Simulation summary

r2SCAN gives Co at the (20-21)[1-210] symmetric tilt grain boundary in hcp Ru (substituting for Ru 1.2 Å from the boundary plane, one solute atom per 0.72 nm²) (remark: this method missed its lab check) a segregation energy ΔE_seg from a bulk Ru substitutional site (negative if bound) of -0.34 eV.